Calculated properties

When SiH3(NSi2H6) adsorbed on a full inhibitor layer of aniline (bound by aniline → C6H6N* + ½ H2; 4.5 per nm²) on clean TiN (100) facet (1.78 nm² periodic slab model) is calculated with r²SCAN+rVV10 (remark: its electronic state is in doubt), the shortest distance from the molecule's Si to an inhibitor's H is 2.95 Å, the height of the precursor's Si above the undisturbed layer's top heavy atom is 3.2 Å and the net Bader charge of the adsorbed molecule is 0.00 e.